DFT results

| crystal | system | functional | remark | Bader charge of Si (ground state) [e] | Bader charge of Si (with the core hole, counting its charge) [e] |
|---|---|---|---|---|---|
| OH/H-terminated Si(100)-(2×1) (one of each per dimer, all OH on the same side of the dimer row) | surface Si atom (bonded to O and 2 Si, and to O of the adsorbate; 1.4 Å below the adsorbate-free surface's top heavy atom) beside reacted benzaldehyde (inserted into a surface Si-Si bond), coverage 0.85 per nm² | r2SCAN on r2SCAN+rVV10 geometries | other products may be lower | 1.70 | 0.88 |
| dried amorphous SiO2, with strained, exposed Si and 1.4 free OH per nm² | surface Si atom (bonded to 4 O, and to O of the adsorbate; 1.5 Å below the adsorbate-free surface's top heavy atom) beside intact adsorbed EtCOOH, coverage 0.69 per nm² | r2SCAN on r2SCAN+rVV10 geometries | one small patch, and a learned potential made the glass; the surface is metastable, as it has a lower form; at best metastable, as a reacted form is lower | 3.23 | 3.37 |